Calculated properties

Formula	Space group	System	Functional	Work function [eV]	observed
(010)-oriented PtNiSi2 surface	Pmc21	thickness t = 17.6 Å	PBE	4.70	-
NiSi	Pmmn	(001) surface, 14.0 Å film	PBEsol	4.56	NiSi (Pnma): work function = 4.84 eV
(11-20)-oriented δ1-MoN surface	-	thickness t = 7.1 Å	LDA	4.66	MoN (phase not stated): work function = 5.33 eV (capacitor top electrode material)
(10-10)-oriented PdAu surface	R-3m	thickness t = 4.9 Å	PBEsol	5.54	-
(100)-oriented C54 TiSi2 surface	-	thickness t = 4.8 Å	PBEsol	3.95	TiSi2 (Fddd): work function = 4 eV
CrSn2	-	(0001) film, about 7 Å thick, with W for the outermost Cr	PBE	4.28	-
(11-20)-oriented Ti surface	P6/mmm	thickness t = 6.8 Å	PBE	3.75	Ti (hcp, P63/mmc): work function = 4.33 eV
(001)-oriented TiN surface	-	thickness t = 6.4 Å	PBE	2.94	TiN (Fm-3m): work function = 4.7 eV
Nb	-	(001) film, about 10 Å thick	PBEsol	3.67	-
(010)-oriented MnFeCo2 surface	Immm	thickness t = 6.1 Å	PBE	4.78	-
(001)-oriented Ta2MoSi6 surface	C222	thickness t = 19.6 Å	r2SCAN+rVV10	4.01	-
(0001)-oriented rhombohedral Sb surface	-	thickness t = 14.7 Å	PBEsol	4.26	Sb (rhombohedral, R-3m): work function = 4.55 eV